Compound & Space group & Case & Theory & N↑ − N↓ summed over all C atoms [electrons] & N↑ − N↓ summed over all Si atoms [electrons] \\
\hline
3C-SiC & F-43m & interstitial C, 3C polytype, charge +1, spin 1/2, about D2 symmetry & r²SCAN on HSE06 geometries & 0.84 & 0.16 \\